Sc2PdAl in Fm-3m by DFT-r2SCAN => shear modulus μ 33 GPa, tensile modulus 90 GPa
BeGeN2 in Pna21, temperature: 300, carriers: holes, doping: 19 by DFT-r2SCAN => longitudinal modulus CL as entered in AMSET 418 GPa